Task: estimate the mBEEF result for Ni2AlO4 (I4_1/amd).
Answer: density of states within about 0.4 eV of the Fermi level 0.412 states/eV per atom, spin polarisation near the Fermi level 98.62 % and largest spin moment on one atom 1.361 μB

Q: What does PBEsol give for a neutral vacant C site (site 2 of 3) in ordered Zr0.25Ti1.75C (Pm) (36-atom cell)?
A: The density of states within about 0.4 eV of the Fermi level is 0.712 states/eV per atom.

Task: estimate the HSE03 result for Ni15SiAl16 (Fm-3m).
Answer: density of states within about 0.4 eV of the Fermi level 0.276 states/eV per atom

Task: estimate the HSE12s result for Ir5Sn7 (I4mm).
Answer: density of states within about 0.4 eV of the Fermi level 0.295 states/eV per atom